Calculated properties

According to rev-vdW-DF2//r2SCAN+rVV10, the etch step (*O)3SiF + CHF3(g) → (*O)2SiF2 + *OCHF2 (CHF3 breaking the Si-O back bond) on amorphous SiO2 with 4.1 F per nm² (at the Si that starts bonded to F at 1.56, O at 1.61, O at 1.62 and O at 1.64 Å, whose 1.64 Å bond breaks, 1.45 nm² cell) (remark: r2SCAN+rVV10 missed its lab check on barriers; a lower path may exist; one patch of a glass that a learned potential made; one site of one small amorphous model; the surface is metastable, as it has a lower form) has a barrier height ΔE‡ above the adsorbed pre-reaction complex of 2.71 eV, an energy of the transition state with respect to the infinitely separated reactants of 2.38 eV, an activation energy of the reverse reaction of 3.67 eV and an overall reaction barrier, taken as the greatest climb from any state to one after it of 2.71 eV.
According to RPBE//r2SCAN+rVV10, the etch step (*Si)2SiBr2 + Br2(g) → (*Si)SiBr3 + *SiBr (Br2 breaking the Si-Si back bond; once the site has reacted with 1 Br2) on Br-terminated Si(100)-(2×1), one Br per dimer atom (1.18 nm² cell) (remark: r2SCAN+rVV10 missed its lab check on barriers; a higher saddle may lie on the way; a lower path may exist; includes the strain of a crowded layer; one ligand starts as a bridge to another atom; other bonds change too; the saddle covers only a later part of the step) has a barrier height measured from the adsorbed state of 2.12 eV, an E$_{TS}$ − E$_{separated}$ reactants of 2.24 eV and an overall activation barrier (maximum energy increase from any state to a subsequent one) of 2.24 eV.
At the rev-vdW-DF2//r2SCAN+rVV10 level, the etch step (*N)2(*NH)SiH + HF(g) + H2O(g) → (*N)2(*NH)SiF + H2(g) + H2O(g) (HF replacing H, with H2O as the proton's relay) on β-Si$_3$N$_4$(0001) (NH$_2$: 6.0 nm⁻², NH: 6.0 nm⁻²) (1.50 nm² cell) (remark: r2SCAN+rVV10 missed its lab check on barriers; a higher saddle may lie on the way) shows a barrier height ΔE‡ above the adsorbed pre-reaction complex of 1.95 eV.